Within r2SCAN+rVV10, Pca2₁ Hf0.5Zr0.5O2 with 6.25% Ce on the cation sites ((001) film at +3% biaxial strain, one quasi-random Hf15Zr15Ce2O64 cell) is found to have a mean Born effective charge of Ce of 5.47 e, a mean Born effective charge of Hf of 5.28 e, a mean Born effective charge of Zr of 5.35 e and a mean Born effective charge of O of -2.66 e.
ZrO2 in the monoclinic P21/c phase with Ce on 12.5% of cation sites, the dopants occupying adjacent cation planes in turn, planes perpendicular to the polar-phase b axis (stress-free, Zr28Ce4O64 cell) was studied in r2SCAN+rVV10, where its mean Born effective charge of Ce equals 5.53 e, its mean Born effective charge of Zr equals 5.37 e and its mean Born effective charge of O equals -2.69 e.
Within r2SCAN+rVV10, the tetragonal polymorph of HfO2 (P42/nmc) with cerium replacing 6.25% of the host cations (clamped to the polar phase's (111) plane at -3% biaxial strain, in its own lowest orientation, one quasi-random Hf30Ce2O64 cell) (remark: the tetragonal cell is distorted, and is tetragonal only on average) is found to have a mean Born effective charge of Ce of 5.41 e, a mean Born effective charge of Hf of 5.08 e and a mean Born effective charge of O of -2.55 e.
Within r2SCAN+rVV10, the tetragonal polymorph of HfO2 (P42/nmc) with cerium replacing 12.5% of the host cations (clamped to the polar phase's (001) plane at 0% biaxial strain, in its own lowest orientation, one quasi-random Hf28Ce4O64 cell) (remark: the tetragonal cell is distorted, and is tetragonal only on average) is found to have a mean Born effective charge of Ce of 5.36 e, a mean Born effective charge of Hf of 5.28 e and a mean Born effective charge of O of -2.65 e.